First-principles data

Task: estimate the r2SCAN ΔSCF on r2SCAN+rVV10 geometries result for a surface Ta atom (bonded to 5 N, and to O of the adsorbate; level with the adsorbate-free surface's top heavy atom) beside intact adsorbed NO on bare cubic TaN(100), distorted (coverage 0.65 per nm²) (remark: its lab check passed, but had no case like this; the thin slab distorts; the surface is metastable, as it has a lower form; the slab is probably too thin, so it may be 0.4 eV off; a bond of the surface opens).
Answer: core-level Ta 4f7/2 binding-energy shift (relative to the substrate's own line) 0.43 eV, initial-state part of the Ta 4f7/2 shift (relative to the substrate's own line) 0.17 eV and final-state (screening) part of the Ta 4f7/2 shift (relative to the substrate's own line) 0.26 eV

Task: estimate the PBEsol ΔSCF on r2SCAN+rVV10 geometries result for a Ta atom (bonded to 5 Cl, and to O of the surface) of intact adsorbed TaCl5 on clean anatase TiO2(101) (areal coverage of 0.86 per square nanometer) (remark: not checked against measurements; less sure for a transition metal in a compound).
Answer: core-level Ta 4f7/2 binding-energy shift (relative to Ta bonded to 5 Cl in gaseous TaCl5) -1.67 eV

Q: What does HSE06 ΔSCF on r2SCAN+rVV10 geometries give for a Ta atom (bonded to 5 Cl, and to 2 N of the surface) of intact adsorbed TaCl5 on clean GaN(10-10) slab (areal coverage of 1.01 per square nanometer) (remark: not checked against measurements; partly dissociated, with a bond stretched by over 18%; less sure, as electrons probably drifted into a level that the hole pulls down; less sure for a transition metal in a compound)?
A: The core-level Ta 4f7/2 binding-energy shift (relative to Ta bonded to 5 Cl in gaseous TaCl5) is -2.47 eV.

Task: estimate the PBEsol ΔSCF on r2SCAN+rVV10 geometries result for a Ta atom (in Cl4Ta; bonded to 4 Cl, and to O of the surface) of the adsorbed product of the step O-H* + TaCl5 → O-TaCl4* + HCl on amorphous Ta2O5 with 4.7 OH per nm² (coverage 0.79 per nm²) (remark: not checked against measurements; one small patch, and a learned potential made the glass; the surface is metastable, as it has a lower form; the product may have lower forms; less sure for a transition metal in a compound).
Answer: core-level Ta 4f7/2 binding-energy shift (relative to Ta bonded to 5 Cl in gaseous TaCl5) -2.47 eV